At the r2SCAN meta-GGA level, LiMn2NI2 in I4mm shows a site magnetic moment (max.) of 3.72 Bohr magnetons, a μ_0M_s of 0.00 T and an energy change from FM to the most stable non-FM ordering of -294.9 meV per magnetic atom.